First-principles data

Task: estimate the PBE result for orthorhombic MoMn(100) surface (space group Cmmm, no. 65) (slab thickness = 6.2 Å).
Answer: workfunction 3.86 eV

Task: estimate the PBEsol result for the (110) surface of LuAu2In (space group Fm-3m) (4.9 Å film).
Answer: workfunction 3.95 eV

Q: What does LDA give for hexagonal RuNiAl$_6$(11$\bar{2}$0) surface (space group P$\bar{6}$m2, no. 187) (slab thickness = 8.4 Å)?
A: The workfunction is 4.61 eV.

Task: estimate the revPBE result for fcc Co(001) surface (slab thickness = 7.0 Å).
Answer: workfunction 3.99 eV
In experiments on Co (fcc, Fm-3m), the work function is 5 eV.

Task: estimate the PBEsol result for a neutral Mn vacancy in a sheet of MnPS$_3$ (30-atom host supercell) (remark: not the ground state).
Answer: workfunction 5.45 eV

Q: What does rVV10 give for a sheet of trigonal ordered Ta$_{0.75}$Nb$_{0.25}$S$_2$ (space group P$\bar{3}$m1, no. 164) (2-layer)?
A: The workfunction is 5.34 eV.

Task: estimate the WC result for cubic LaH$_2$(311) surface (slab thickness = 10.1 Å).
Answer: workfunction 2.21 eV

Q: What does PBEsol give for L11 PtCo(11$\bar{2}$0) surface (slab thickness = 4.1 Å)?
A: The workfunction is 5.06 eV.